At the DFT-r2SCAN level, wurtzite InAs in P6₃mc (+1% strain applied along the [11-20] axis) shows a mean transverse strain ε_trans of -0.272 %.
According to r²SCAN+D3(BJ), ZrSn2S2Se4 in P3m1 (+1.2% uniaxial strain along [0001]) has a mean transverse strain ε_trans of -0.063 %.
According to r²SCAN+D3(BJ), Mo3SnS7Te in P3m1 (+1% uniaxial strain along [1-100]) has a mean transverse strain ε_trans of -0.200 %.
At the DFT-r2SCAN level, rutile SnO2 in P42/mnm (+3.6% uniaxial strain along [001]) shows a mean transverse strain ε_trans of -1.226 %.
At the DFT-r2SCAN level, NiRh₅ in P4/mmm (-2% strain applied along the [001] axis) shows a mean transverse strain ε_trans of 0.690 %.
According to DFT-r2SCAN, Sn₂Co in I4/mcm (+1.5% strain applied along the [110] axis) has a mean transverse strain ε_trans of -0.337 %.
According to DFT-r2SCAN, rhombohedral CuScO₂ (-1.2% strain applied along the [0001] axis) has a mean transverse strain ε_trans of 0.441 %.
At the DFT-r2SCAN level, hexagonal CdSe (-0.75% strain applied along the [11-20] axis) shows a mean transverse strain ε_trans of 0.272 %.
At the DFT-HSE06 level, ilmenite TiNiO₃ (+3% strain applied along the [1-100] axis) (remark: not the ground state) shows a mean transverse strain ε_trans of -0.956 %.
At the r²SCAN+D3(BJ) level, SnPtTe₃S in P3m1 (-1% strain applied along the [11-20] axis) shows a mean transverse strain ε_trans of 0.484 %.
At the DFT-HSE06 level, Cd₃MgSeTe₃ in P3m1 (-1.5% strain applied along the [11-20] axis) shows a mean transverse strain ε_trans of 0.491 %.
At the DFT-HSE06 level, AlCu₂BSe₄ in I-4 (-1.5% strain applied along the [001] axis) shows a mean transverse strain ε_trans of 0.584 %.
According to DFT-r2SCAN, Cu₄FeS₄ in I-42m (+1% strain applied along the [001] axis) has a mean transverse strain ε_trans of -0.373 %.
At the DFT-r2SCAN level, SnLa₂BaO₆ in R3 (+3% strain applied along the [0001] axis) shows a mean transverse strain ε_trans of -0.682 %.
At the DFT-r2SCAN level, AgCNS in R3m (+0.5% strain applied along the [1-100] axis) shows a mean transverse strain ε_trans of -0.204 %.
According to DFT-r2SCAN, Al₃CoTa₂ in R-3m (+1% strain applied along the [11-20] axis) has a mean transverse strain ε_trans of -0.223 %.
According to DFT-r2SCAN, ZrHfN₂O in I4mm (+1% strain applied along the [110] axis) has a mean transverse strain ε_trans of -0.207 %.
According to r²SCAN+D3(BJ), Ga₆Se₅S in P3m1 (+2.4% strain applied along the [1-100] axis) has a mean transverse strain ε_trans of -0.568 %.
According to DFT-r2SCAN, rhombohedral NbLiO₃ in R3c (+1.2% strain applied along the [0001] axis) has a mean transverse strain ε_trans of -0.291 %.
At the DFT-r2SCAN level, BaRh2Sn in R-3m (+1.5% uniaxial strain along [0001]) shows a mean transverse strain ε_trans of -0.166 %.
According to DFT-HSE06, InGa4P3As2 in R3m (+0.5% uniaxial strain along [11-20]) has a mean transverse strain ε_trans of -0.114 %.
At the DFT-r2SCAN level, AlCuCo in I4mm (-3.6% strain applied along the [110] axis) shows a mean transverse strain ε_trans of 1.312 %.
At the DFT-r2SCAN level, Hf2GeN4 in I-42d (+2.4% uniaxial strain along [001]) shows a mean transverse strain ε_trans of -0.545 %.
According to DFT-r2SCAN, Y2CN2O2 in P63/mmc (+0.75% uniaxial strain along [0001]) has a mean transverse strain ε_trans of -0.229 %.
At the DFT-r2SCAN level, Li2TlGaTe4 in I-4 (-1% uniaxial strain along [001]) shows a mean transverse strain ε_trans of 0.425 %.
According to DFT-r2SCAN, VNi₂AgS₄ in P-42m (-1.2% strain applied along the [110] axis) has a mean transverse strain ε_trans of 0.481 %.
According to r²SCAN+rVV10, LiMn3S4F2 in P-3m1 (-2% uniaxial strain along [11-20]) has a mean transverse strain ε_trans of 0.711 %.
At the DFT-r2SCAN level, BiY₆O₁₂ in R-3 (-2.4% strain applied along the [0001] axis) shows a mean transverse strain ε_trans of 0.649 %.
At the DFT-r2SCAN level, CaMg2N2 in P-3m1 (-1.5% uniaxial strain along [0001]) shows a mean transverse strain ε_trans of 0.288 %.
At the DFT-r2SCAN level, AlInPAs in P3m1 (-1.5% strain applied along the [1-100] axis) shows a mean transverse strain ε_trans of 0.386 %.
At the DFT-r2SCAN level, 2H-SiC in P63mc (+0.8% uniaxial strain along [1-100]) shows a mean transverse strain ε_trans of -0.100 %.
According to DFT-r2SCAN, CuAuSrSi₂ in I-4m2 (-0.8% strain applied along the [001] axis) has a mean transverse strain ε_trans of 0.276 %.